First-principles data

| compound | symmetry | system | method | remark | quadrupole coupling eQVzz/h of ⁹¹Zr [MHz] |
|---|---|---|---|---|---|
| monoclinic ZrO2 | P21/c | F on O's site next to interstitial H, charge +1, spin 1/2, on the O site with 3 Zr at a mean 2.09 Å, about C1 symmetry, nucleus: Zr with 6 O at 2.11 to 2.21 Å and 1 F at 2.23 Å, with the most spin | PBEsol on HSE06 geometries | not checked against measurements; this charge is never the stable one | -25.2 |